DFT results

When trigonal Lu4Hf2C5 in P-3m1, no. 164 is calculated with DFT (r2SCAN), the theoretical density is 10.95 g cm⁻³, the signed distance to the hull of all other phases (positive above) is 82 meV atom⁻¹, the E_coh is 6.82 eV/atom and the DOS at E_F is 0.43 per eV per atom. When triclinic GdSnI8O23F in P1, no. 1 is calculated with DFT (r2SCAN), the theoretical density is 4.90 g cm⁻³, the signed distance to the hull of all other phases (positive above) is 39 meV atom⁻¹ and the E_coh is 3.16 eV/atom. We ran DFT (r2SCAN) on BaHfN2 in R-3m and found that its theoretical density is 9.16 g cm⁻³, its E_coh is 5.87 eV/atom and its DOS at E_F is 0.043 per eV per atom. We ran DFT (r2SCAN) on monoclinic Rb2CaHgF6 in P21/c, no. 14 and found that its theoretical density is 4.88 g cm⁻³, its signed distance to the hull of all other phases (positive above) is 2 meV atom⁻¹ and its E_coh is 3.88 eV/atom. When triclinic Sr3Y8CuF32 in P1, no. 1 is calculated with DFT (r2SCAN), the theoretical density is 4.74 g cm⁻³, the signed distance to the hull of all other phases (positive above) is 57 meV atom⁻¹ and the E_coh is 5.81 eV/atom. We ran DFT (r2SCAN) on HfNb4O8 in P63/mmc and found that its theoretical density is 7.16 g cm⁻³, its signed distance to the hull of all other phases (positive above) is 58 meV atom⁻¹ and its E_coh is 7.03 eV/atom. When monoclinic Zn2Ga4Cr3Te12 in C2/m, no. 12 is calculated with r2SCAN+rVV10, the theoretical density is 5.69 g cm⁻³, the signed distance to the hull of all other phases (positive above) is 6 meV atom⁻¹, the E_coh is 3.15 eV/atom and the DOS at E_F is 0.23 per eV per atom. When monoclinic Ca4NiGe3 in C2/m, no. 12 is calculated with DFT (r2SCAN), the theoretical density is 3.71 g cm⁻³, the signed distance to the hull of all other phases (positive above) is 88 meV atom⁻¹, the E_coh is 3.67 eV/atom and the DOS at E_F is 0.50 per eV per atom. When triclinic Ba3NbVO7(O2) in P1, no. 1 is calculated with DFT (r2SCAN), the theoretical density is 5.32 g cm⁻³, the signed distance to the hull of all other phases (positive above) is 71 meV atom⁻¹ and the E_coh is 5.93 eV/atom. When trigonal Rb2BaO2 in P-3m1, no. 164 is calculated with DFT (r2SCAN), the theoretical density is 4.39 g cm⁻³, the signed distance to the hull of all other phases (positive above) is 41 meV atom⁻¹ and the E_coh is 3.54 eV/atom. We ran DFT (r2SCAN) on triclinic Sc2Nb5C5 in P-1, no. 2 and found that its theoretical density is 6.39 g cm⁻³, its signed distance to the hull of all other phases (positive above) is 50 meV atom⁻¹, its E_coh is 7.19 eV/atom and its DOS at E_F is 0.43 per eV per atom. When trigonal Nb2CSeS in P321, no. 150 is calculated with r2SCAN+rVV10, the theoretical density is 5.98 g cm⁻³, the signed distance to the hull of all other phases (positive above) is 30 meV atom⁻¹, the E_coh is 6.39 eV/atom and the DOS at E_F is 0.21 per eV per atom. When rhombohedral Cu4S3 in R-3m, no. 166 is calculated with DFT (r2SCAN), the theoretical density is 5.24 g cm⁻³, the signed distance to the hull of all other phases (positive above) is 29 meV atom⁻¹, the E_coh is 3.74 eV/atom and the DOS at E_F is 0.41 per eV per atom. When triclinic Re8Te8Se8AtCl31 in P1, no. 1 is calculated with HSE06+D3, the theoretical density is 4.92 g cm⁻³ and the signed distance to the hull of all other phases (positive above) is 3 meV atom⁻¹. When tetragonal Li2Zn5As4 in P-42m, no. 111 is calculated with DFT (r2SCAN), the theoretical density is 5.25 g cm⁻³, the signed distance to the hull of all other phases (positive above) is 27 meV atom⁻¹, the E_coh is 2.41 eV/atom and the DOS at E_F is 0.04 per eV per atom. When cubic HgAl2F6 in Fd-3m, no. 227 is calculated with DFT (r2SCAN), the theoretical density is 5.26 g cm⁻³, the signed distance to the hull of all other phases (positive above) is 78 meV atom⁻¹ and the E_coh is 4.80 eV/atom. When tetragonal FeAu in P4/nmm, no. 129 is calculated with DFT (r2SCAN), the theoretical density is 14.07 g cm⁻³, the signed distance to the hull of all other phases (positive above) is 49 meV atom⁻¹, the E_coh is 3.98 eV/atom and the DOS at E_F is 0.69 per eV per atom. When monoclinic ScHf5O11(OH) in P21/c, no. 14 is calculated with DFT (r2SCAN), the theoretical density is 8.97 g cm⁻³, the signed distance to the hull of all other phases (positive above) is 13 meV atom⁻¹ and the E_coh is 7.38 eV/atom. When monoclinic Zr2N2Te in C2/c, no. 15 is calculated with r2SCAN+rVV10, the theoretical density is 5.98 g cm⁻³, the signed distance to the hull of all other phases (positive above) is 24 meV atom⁻¹ and the E_coh is 6.49 eV/atom. We ran DFT (PBEsol) on NiBi in Cmcm and found that its theoretical density is 12.17 g cm⁻³, its signed distance to the hull of all other phases (positive above) is 76 meV atom⁻¹ and its DOS at E_F is 0.62 per eV per atom. When monoclinic HgW2Se2S2 in Pm, no. 6 is calculated with DFT (r2SCAN), the theoretical density is 8.62 g cm⁻³, the signed distance to the hull of all other phases (positive above) is 13 meV atom⁻¹ and the E_coh is 4.55 eV/atom. When Hf2In2N in P-3m1 is calculated with DFT (r2SCAN), the theoretical density is 10.76 g cm⁻³, the signed distance to the hull of all other phases (positive above) is 32 meV atom⁻¹, the E_coh is 5.36 eV/atom and the DOS at E_F is 0.33 per eV per atom. We ran r2SCAN+rVV10 on rhombohedral Pb13Bi10Te15 in R3m, no. 160 and found that its theoretical density is 8.54 g cm⁻³, its signed distance to the hull of all other phases (positive above) is 39 meV atom⁻¹, its E_coh is 3.04 eV/atom and its DOS at E_F is 0.25 per eV per atom. We ran DFT (r2SCAN) on orthorhombic Cu2OCl2 in Fddd, no. 70 and found that its theoretical density is 4.03 g cm⁻³, its signed distance to the hull of all other phases (positive above) is 5 meV atom⁻¹ and its E_coh is 3.40 eV/atom. Measurements on it find a density of 4080 kg/m³. We ran r2SCANh on triclinic ordered TiSn0.125Si1.875O6 in P1, no. 1 and found that its theoretical density is 3.32 g cm⁻³ and its signed distance to the hull of all other phases (positive above) is 49 meV atom⁻¹. We ran r2SCAN+U+rVV10 on monoclinic Cu5Al5GeO12 in P2/m, no. 10 and found that its theoretical density is 5.01 g cm⁻³ and its signed distance to the hull of all other phases (positive above) is 44 meV atom⁻¹. When Cs2SnO3 in Cmcm is calculated with DFT (r2SCAN), the theoretical density is 5.60 g cm⁻³, the signed distance to the hull of all other phases (positive above) is -51 meV atom⁻¹ and the E_coh is 3.94 eV/atom. When cubic SnN2 in Pa-3, no. 205 is calculated with r2SCAN+rVV10, the theoretical density is 7.44 g cm⁻³, the signed distance to the hull of all other phases (positive above) is 269 meV atom⁻¹ and the E_coh is 4.09 eV/atom. We ran r2SCAN+rVV10 on CuHg2Be2GaTe6 in P2221 and found that its theoretical density is 6.65 g cm⁻³, its signed distance to the hull of all other phases (positive above) is 17 meV atom⁻¹ and its E_coh is 2.92 eV/atom. We ran DFT (r2SCAN) on 211 MAX phase Ta2AlC and found that its theoretical density is 11.67 g cm⁻³, its signed distance to the hull of all other phases (positive above) is 5 meV atom⁻¹, its E_coh is 7.37 eV/atom and its DOS at E_F is 0.31 per eV per atom. When it is measured, the density is 11.46 g/cm³. We ran DFT (r2SCAN) on hexagonal SrCuSi in P63/mmc, no. 194 and found that its theoretical density is 4.40 g cm⁻³, its signed distance to the hull of all other phases (positive above) is 32 meV atom⁻¹, its E_coh is 3.83 eV/atom and its DOS at E_F is 0.62 per eV per atom. When Tl2TiF6 in P63mc is calculated with DFT (r2SCAN), the theoretical density is 6.28 g cm⁻³, the signed distance to the hull of all other phases (positive above) is 8 meV atom⁻¹ and the E_coh is 4.56 eV/atom.